First-principles data

* Al₉Y₂Sr (space group R3̄m): MS-PBEl density of states within about 0.4 eV of the Fermi level 0.419 states/eV per atom
* FeAu2Zn (space group Fm-3m): MS2 density of states within about 0.4 eV of the Fermi level 0.550 states/eV per atom, spin polarisation near the Fermi level -49.44 %, largest spin moment on one atom 2.869 μB
* AuCu3-type Pb₃U, neutral point defect V(U), supercell size: 32 atoms: PBEsol+SOC (remark: not the ground state; doubtful) density of states within about 0.4 eV of the Fermi level 1.483 states/eV per atom, net spin moment of the cell 13.24 μB, largest spin moment on one atom 1.887 μB, largest orbital moment on one atom, in size 3.301 μB
* Ga₄NPAs₂ (space group Pmm2), point defect Sb(P), 1-in-4 replacement: r²SCAN density of states within about 0.4 eV of the Fermi level 0.029 states/eV per atom
* WP2 (space group Cmc21): optB86b-vdW density of states within about 0.4 eV of the Fermi level 0.184 states/eV per atom
* PdTiGe (space group P6̄m2), neutral point defect Ti(Ge), supercell size: 36 atoms: r²SCAN density of states within about 0.4 eV of the Fermi level 0.657 states/eV per atom
* RhLaMgGe₂ (space group I4̄m2): r2SCAN+SOC density of states within about 0.4 eV of the Fermi level 0.486 states/eV per atom
* Hg₃CdS₄ (space group Pm3̄m): HSE06 density of states within about 0.4 eV of the Fermi level 0.227 states/eV per atom
* BaPd4BiP2 (space group P4/mmm), neutral Pd-on-P antisite, 32-atom cell: r²SCAN density of states within about 0.4 eV of the Fermi level 0.574 states/eV per atom
* InRuZr₆Si (space group P6̄): r2SCAN+SOC density of states within about 0.4 eV of the Fermi level 1.020 states/eV per atom, energy of mixing from Zr6RuSi2 and Zr6RuIn2 in the P-62m structure -9.555 meV/atom
* K3ZrTa2O9 (space group P-3m1): HSE06 density of states within about 0.4 eV of the Fermi level 0.345 states/eV per atom
* CdAlTi₆P (space group P6̄2c): rMS-RPBEl density of states within about 0.4 eV of the Fermi level 1.083 states/eV per atom, energy of mixing from Ti6Cd2P and Ti6Al2P in the P-62m structure 11.08 meV/atom
* V6IrNi (space group Pm-3), Fe substituting for Ir, 1 in 4: HSE06 density of states within about 0.4 eV of the Fermi level 0.654 states/eV per atom
* Y₅Ge₃O (space group P6₃/mcm), point defect Sc(Y) (8-fold site), 1-in-20 replacement: r²SCAN density of states within about 0.4 eV of the Fermi level 0.389 states/eV per atom
* HfSc₄Mg₃ (space group P4/mmm), neutral point defect V(Sc) (next to 8 Mg and 4 Sc), supercell size: 32 atoms: r2SCAN+D3(BJ)-ATM density of states within about 0.4 eV of the Fermi level 1.011 states/eV per atom
* Mo₃NbSe₆Te₂ (space group P3m1): LDA density of states within about 0.4 eV of the Fermi level 0.260 states/eV per atom